Crystal & Symmetry & Theory & Shear modulus [GPa] & Young's modulus [GPa] \\
\hline
GdLu3S6 & P21/m, No. 11 & r²SCAN & 39 & 101 \\
CsCuZrS3 & Cmcm, No. 63 & r2SCAN+rVV10 & 31 & 77 \\
C6H6O8N4F4 & P21/c, No. 14 & r2SCAN+rVV10 & 7 & 19 \\
AgHg2InTe4 & I-4, No. 82 & r2SCAN+rVV10 & 13 & 36 \\
Ce3Zr5O16 & C222, No. 21 & r²SCAN & 44 & 121 \\
Bi3SiS6 & P-1, No. 2 & r2SCAN+rVV10 & 15 & 40 \\
NaYNiWO6 & P21, No. 4 & r²SCAN & 72 & 186 \\
Ta2Nb2Ru & I4/mmm, No. 139 & r²SCAN & 83 & 221 \\
MgZn2Se3 & Imm2, No. 44 & r2SCAN+rVV10 & 24 & 64 \\
stannite Cu2HgGeTe4 & - & r²SCAN & 22 & 59 \\
MoCr7 & R-3m, No. 166 & r²SCAN & 117 & 263 \\
Pu2Cu7 & Cmcm, No. 63 & r²SCAN & 37 & 99 \\